DFT (r2SCAN) gives BiLaO<sub>4</sub> (#14) a shortest Bi–O distance of 2.07 Å and a shortest La–O distance of 2.39 Å.
DFT (r2SCAN) gives AsBaBiO<sub>5</sub> (#2) a u<sub>rms</sub>(Ba) along a at 298 K of 0.099 Å, a r.m.s. amplitude of vibration of barium parallel to the b axis at 298 K of 0.102 Å, an rms thermal displacement of Ba atoms parallel to c at 298 K of 0.113 Å, a u<sub>rms</sub>(Bi) along a at 298 K of 0.100 Å, a r.m.s. amplitude of vibration of bismuth parallel to the b axis at 298 K of 0.094 Å and an rms thermal displacement of Bi atoms parallel to c at 298 K of 0.097 Å.